| compound | symmetry | system | method | remark | result |
|---|---|---|---|---|---|
| Mn₁₁Pb₈ | Pnma | (100) surface | r²SCAN | - | E_ads(H) from r2SCAN -0.60 eV; E_ads(Cl) from r2SCAN -2.24 eV; hydrogen adsorption energy minus chlorine adsorption energy with the r2SCAN meta-GGA functional 1.65 eV |
| Ca₃Au₄Ga₄ | Immm | (001) surface | r²SCAN | - | work function Φ 4.20 eV |
| Gd₂W₄O₁₅ | P2₁/c | - | r²SCAN+U | - | enthalpy of formation -2.64 eV/atom |
| Ca3Ti2O7 | Cmc21 | (100) surface | r²SCAN+rVV10 | - | semilocal EA 1.77 eV; ionisation potential from a semi-local functional 4.67 eV |
| VFe₂B₄ | Immm | (001) surface | r²SCAN | on (001), O next to Fe, H to B and Fe | activation barrier Ea for dissociative adsorption of H₂O(g) calculated with the r2SCAN functional 0.40 eV; dissociation barrier of adsorbed H₂O (r2SCAN) 0.96 eV; energy of the H₂O dissociation transition state with the r2SCAN functional 0.403 eV |
| Ge₂Te₃ | P3̄1m | - | r²SCAN | - | rigidity modulus 10 GPa; Young's modulus (Y) 26 GPa |
| NiAu₃ | P4/mmm | - | r²SCAN | - | magnetic moment 0.00 μB per atom |
| PbPtSe | P2₁3 | - | r²SCAN | - | mass per unit volume 12.01 g/cm³; E_hull (compound itself excluded from the hull) 19 meV atom⁻¹; cohesive energy per atom 4.14 eV/atom |
| Sc₃UN₄ | I4/mmm | - | r²SCAN | - | Young's modulus (Y) 325 GPa |
| Y₇TiNb₈O₃₂ | C2 | - | r²SCANh | - | mass per unit volume 5.56 g/cm³; E_hull (compound itself excluded from the hull) 19 meV atom⁻¹ |
| Ca7CrTa32O88 | C2 | - | r²SCAN | the magnetic order is undecided | largest site-resolved magnetic moment 3.12 μB; μ_0M_s 0.03 T |
| Gd₃SbO₃ | C2/m | - | r²SCAN | - | enthalpy of formation -3.03 eV/atom |